Q: What does HISS give for a N-on-O substitution in HfO4Zr (Pc) (O position, neighbour shell 2 Hf + 2 Zr averaging 2.19 Å, spin moment 0 μB at q = +5, 1 μB at q = +4, metastable at q = +5) (remark: it has rearranged away from the named sites; one charge is never the lowest (negative U); an unsure charge correction; a lower structure may be missing)?
A: The total mass-weighted distortion ΔQ (+5/+4) is 3.04 amu^½ Å and the largest atom displacement on changing charge state, +5/+4 is 0.19 angstrom.

Q: What does HSE06 give for the Ca–vacancy complex (Ca_Hf–V_O) in m-HfO2 (O site surrounded by 3 Hf atoms averaging 2.08 Å away, m_tot(q = +1) = 1 μB, m_tot(q = 0) = 0 μB) (remark: one charge is never the lowest (negative U))?
A: The total mass-weighted distortion ΔQ (+1/0) is 3.18 amu^½ Å and the largest atom displacement on changing charge state, +1/0 is 0.25 angstrom.